First-principles data

| Crystal | Space group | System | Theory | Remark | Result |
|---|---|---|---|---|---|
| InSc2Y3P6 | P3m1 | neutral P-on-Y antisite (P_Y) (site 3 of 3), calculated in a cell of 48 atoms | r2SCAN meta-GGA | - | average outward relaxation of the first-neighbor shell around the defect -0.135 Å; largest host-atom relaxation distance 0.255 Å |
| ordered In0.5Al0.5As0.5Sb0.5 | R3m | neutral As-on-Sb antisite (As_Sb), calculated in a cell of 28 atoms | HSE06 hybrid DFT | - | theoretical width of the largest electronic gap close to E_F 0.731 eV; theoretical HOMO-LUMO gap 0.731 eV |
| In2ScYN4 | R-3m | neutral Y-on-Sc antisite (Y_Sc), vs. pure elements, 32 atoms/cell | PET-OMAD-S (machine-learned potential) | - | formation energy E_f 0.22 eV |
| CoCu2 | C2/m | (100) surface, 18.4 Å film | DFT (PBEsol) | - | work function Φ 5.07 eV |
| BiTlSeTe | R3m | - | PET-OMAD-S (machine-learned potential) | - | isotropic shear modulus μ (Hill approximation) 17.71 GPa; Young's modulus E in the Hill approximation 45.39 GPa; single-crystal elastic constant C11 64.46 GPa; single-crystal elastic constant C12 21.83 GPa; single-crystal elastic constant C13 26.43 GPa; single-crystal elastic constant C33 39.94 GPa |
| Al3As2Sb | Imm2 | substitutional Sn impurity at the Sb site (Sn_Sb), 1-in-5 replacement | PBE+D3(BJ) | doubtful: the moment doesn't fit the electron count, so bands are partly filled on this k-mesh | total magnetic moment per cell 0.541 Bohr magnetons; maximum local spin moment 0.165 Bohr magnetons |
| Al4SiO8 | C2/m | - | RPBE | - | average electron effective mass 0.40 mₑ |
| ordered Cd0.5Zn0.5Se0.5Te0.5 | P3m1 | neutral Se vacancy defect (v_Se), calculated in a cell of 36 atoms | DFT (PBE) | - | average outward relaxation of the first-neighbor shell around the defect -0.287 Å; largest host-atom relaxation distance 0.692 Å |
| Cs2Rb3KBr6 | Cmmm | - | DFT (PBE) | - | one-third of the trace of the high-frequency dielectric tensor 2.859; mean long-wavelength refractive index 1.691 |
| LuScPt2Bi2 | R3m | (11-20) surface, 4.7 Å film | DFT (PBE) | - | average nearest-neighbor distance ⟨d_NN⟩ 2.672 Å; distance between the top and bottom atomic planes of the slab 2.957 Å; shortest nearest-neighbor distance 2.518 Å |
| CsTlI2Br | P4/mmm | - | DFT-LDA | - | formation energy per atom -1.28 eV atom⁻¹ |
| SnGeSi14 | Amm2 | - | GFN1-xTB (tight binding) | - | bulk modulus K 82 GPa |
| ordered W0.5Mo0.5Te2 | Cm | - | SevenNet-0+D3(BJ) (machine-learned potential) | - | formation energy per atom -0.25 eV atom⁻¹ |
| NiFeMn2 | P4/mmm | - | MACE-MPA-0 (machine-learned potential) | - | cell volume per atom 12.1 Å³ per atom |
| Ta2NbC3 | P-3m1 | (10-10) surface, 8.2 Å film | rev-vdW-DF2 | - | work function Φ 4.59 eV |
| ordered Cs0.5Rb0.5Cl | P4/mmm | - | PET-OMat-S (machine-learned potential) | - | single-crystal elastic constant C44 4.54 GPa; VRH Poisson's ratio 0.284; polycrystalline longitudinal sound velocity 2.771 km/s; transverse wave speed c_T in a polycrystalline solid 1.522 km/s; Θ_D (elastic) 146.1 K |